With LDA, we obtain for In2GaN3 in #164 (lattice fixed to that of Sc2GaN3) a theoretical min. direct gap of 1.726 eV.
With HSE12, we obtain for Ga2AlP2As in #44 (+2% (010) biaxial strain) a theoretical energy band gap of 2.3 eV.